r²SCAN run on amorphous form of InGaZnO₄, O atom (neighbours Ga at 1.87 Å (which has 4 O), Zn at 1.97 Å (4 O), Zn at 2.04 Å (4 O), Zn at 2.16 Å (3 O); 2.62 Å from the defect) at an O vacancy holding two H (charge 0; as two H on metals; the missing O was bonded to 3 In and 1 Zn; nearest metals In at 1.8 Å, Zn at 2.0 Å, In at 2.2 Å, In at 2.6 Å and Ga at 3.5 Å) (remark: not checked against measurements; a learned potential made the glass; includes a lasting rearrangement of the glass; with the core hole its sign may differ) finished: initial-state oxygen 1s core-electron binding energy minus its mean value in the film without defects = 0.63 eV, O 1s BE shift (initial state only, same atom, defective minus pristine) = -0.37 eV